Computed values

gaseous Ru(allyl)I, name: (allyl)iodoruthenium by ωB97M-V without VV10//ωB97X-D3(BJ) (remark: not checked against measurements) → mean static electronic polarizability volume α′ 16.8 Å^3
the gas-phase dissociative ionization e⁻ + SiH2Ph → SiH2 + Ph⁺ + 2 e⁻ by PBE0-D3(BJ)//ωB97X-D3(BJ) (remark: not checked against measurements) → thermochemical reaction threshold ΔE(0 K) 11.65 eV
beta-Ga2O3 in C2/m, La on Ga's site, octahedral Ga site, neutral, 1e20 defects/cm³, averaged over directions by HSE06 (partly with r2SCAN force constants) + T-matrix and Boltzmann transport (remark: the same calculation in r2SCAN missed its lab check; probably a little high, from the phonon mesh) → reduction in lattice thermal conductivity at 300 K 29 %, extra thermal resistivity at T = 300 K 25 m K/kW
HfSiO₄ in I4₁/amd, tetragonal, phosphorus substitutional on silicon paired with interstitial hydrogen, charge 0, Cs symmetry, local vibrational mode: the 4th highest of 6, mostly of atoms other than the defect's H and P, in a phonon gap by r²SCAN → normalized kinetic energy distribution (KED) weight in the mode for a neighboring O atom 1.63 Å away from the defect's P 0.34, normalized kinetic energy distribution (KED) weight in the mode for a neighboring O atom 1.67 Å away from the defect's P 0.14, squared amplitude of the normalized mass-weighted eigenvector on a nearby O atom (larger value of 2 such atoms) 0.12, proportion of the vibrational mode's kinetic energy localised on the phosphorus of the defect 0.08, mode kinetic energy fraction on the smaller contributor of 2 nearby O atoms 0.08, squared amplitude of the normalized mass-weighted eigenvector on a Si atom close to the defect 0.06
an adlayer of atomic O on Al-terminated Al3Ta(110), 1.4 nm² cell by rev-vdW-DF2 (remark: the surface itself rearranges; at best metastable in rev-vdW-DF2; may be far too high, as forms that rebuild the surface were set aside) → eΦ at an adsorbate coverage of 22.2 per nm² 6.31 eV
surface reaction AlHCl_ads → AlH_ads + Cl_ads on single-crystal Ir(111) by r2SCAN+rVV10//rev-vdW-DF2 (remark: the same calculation in rev-vdW-DF2 missed its lab check; a bond is so stretched that an adsorbate may be little more than its pieces; the barrier may be far too high, as the path may not begin at the reactant's lowest pose) → forward activation barrier from the adsorbed reactant 1.54 eV
a-C:H with 36 at.% H (modeled as C₉₆H₅₄), one He atom, at the TS in the bottleneck ring (26 C) of one supercell, centered 1.47 Å from the nearest atom of the undistorted network, nearest contact 1.81 Å (He–H) by r2SCAN+rVV10 (remark: the glass is a bond-switching model) → Bader charge on He -0.03 e, largest single-atom displacement of the glass network 0.39 Å, strain energy E_strain of the host glass 0.09 eV
homogeneous gas reaction in which VOCl₃ and Al(CH₃)₃ swap ligands to yield VO(CH₃)Cl₂ and Al(CH₃)₂Cl by transition-state theory with Eckart tunneling on r2SCAN-D4//ωB97X-D3(BJ) (remark: not checked against measurements; overstated, as the saddle lies below the reactants) → log10 of the bimolecular rate constant in cm³/(molecule·s) at 100 °C (high-pressure limit) -12.7, log10 of the bimolecular rate constant in cm³/(molecule·s) at 200 °C (high-pressure limit) -13.3, log10 of the bimolecular rate constant in cm³/(molecule·s) at 300 °C (high-pressure limit) -13.6, log10 of the bimolecular rate constant in cm³/(molecule·s) at 400 °C (high-pressure limit) -13.8
reaction H2O* + O* → 2 OH* on Si-terminated MnP-type RhSi(011) (axes b < a < c) by harmonic transition-state theory on RPBE//rev-vdW-DF2 (remark: the barrier may be too low, as DFT didn't follow the whole path) → lg(k_rev/s⁻¹) at 300 °C, site-normalised, unit coverages -5.1
anatase-phase TiO₂ with 2 In substituted for Ti and 2 H inserted interstitially in a cell of 8 formula units, most stable arrangement identified, P1 cell fully relaxed at 0 GPa by GGA-PBEsol (remark: not checked against measurements) → lowest zone-center optical phonon frequency of the 26-atom cell without LO-TO splitting 60 cm-1, highest optical phonon frequency at q = 0 (26-atom cell, no non-analytical correction) 2706 cm-1
molecular N₂ at an interstitial site in a-In-Ga-O (In:Ga atomic ratio 3:1), at a site beside a void where it rests at charge 0 as an N2 molecule, with N bonded to In at 2.60 Å, and N bonded to In at 2.49 Å, Fermi level at the conduction band minimum, against N2 gas by DD-PBE0 (remark: a learned potential made the glass; not checked against measurements; without dispersion; one site in one model) → formation energy in charge state 0 2.06 eV
amorphous SiO₂ with a surface OH concentration of 4.1 × 10¹⁴ cm⁻², etch step (*O)3SiF + MeOH(g) → (*O)2SiF(OCH3) + *OH (MeOH breaking the Si-O back bond), attack on the 1.63 Å bond of the Si with pre-reaction bonds to F (1.58 Å) and O (1.60, 1.61, 1.63 Å), in a cell of 1.45 nm² by r2SCAN+rVV10 (remark: one patch of a glass that a learned potential made; one site of one small amorphous model; the reference surface relaxed to a lower form; the surface is metastable, as it has a lower form) → Δμ_⊥ per cell (initial surface → adsorbed products, outward positive) 0.19 e Å
amorphous HfO₂ with 6.7×10¹⁴ OH/cm², reaction [CHO2]* + HfCl4 → Cl* + [CHO2]HfCl3* at a full inhibitor layer of HCOOH (bound by HCOOH + OH* → CHO2* + H2O; 6.7 per nm²), less one molecule per cell,, 1.19 nm² surface unit cell, gas-phase pressure of 10 Pa by transition-state theory on optB88-vdW//r2SCAN+rVV10 (remark: not checked against measurements; from a constrained structure, not a true saddle; one patch of a glass that a learned potential made; with estimated vibrations) → base-10 logarithm of the unimolecular rate constant from the adsorbed state in s⁻¹ at 250 °C 9.7
amorphous oxide with a metal composition of In:Ga:Zn = 2:1:2, In atom (bonded to 5 O; 3.31 Å from the defect) at interstitial H (charge -1; as H on metal; nearest metals Zn at 1.8 Å, In at 1.9 Å, Zn at 2.4 Å, In at 3.3 Å and Zn at 3.4 Å) by r²SCAN (remark: such values missed their lab check, which had only other elements; a learned potential made the glass; usually not the lowest form at this charge) → C_Q(¹¹⁵In) 363 MHz, asymmetry η_Q of the quadrupole coupling tensor 0.52
LuAgSi in P-62m, hexagonal, structure optimized with r2SCAN by HSE06 + Boltzmann transport with a constant mean free path (remark: the same calculation in r2SCAN missed its lab check; so anisotropic that a polycrystal's value can lie far from the mean) → ordinary Hall coefficient for B ∥ a and ω_cτ ≪ 1 at 295 K (R_H < 0 for electrons) -48.1 ×10⁻¹⁰ m³/C, ordinary part of the weak-field Hall coefficient at 295 K for H//c (R_H < 0 if electron-like) 84.2 ×10⁻¹⁰ m³/C, orientationally averaged weak-field ordinary Hall coefficient at 295 K -3.97 ×10⁻¹⁰ m³/C
4H-SiC, interstitial hydrogen paired with interstitial hydrogen, 4H polytype, charge -1, spin 1/2, about C1 symmetry, nucleus: Si with 4 C at 1.89 to 1.90 Å and 1 H at 1.90 Å, 1.9 Å from the atom with the most spin by r2SCAN on HSE06 geometries (remark: this charge is never the stable one) → local spin population from Voronoi analysis 0.016 electrons